DFT results

1. orthorhombic CoP: r2SCAN interband ε2 (0.5 eV) 25, interband ε2 (0.75 eV) 14, interband ε2 (1 eV) 13, interband ε2 (1.25 eV) 13, interband ε2 (1.5 eV) 14, interband ε2 (2 eV) 21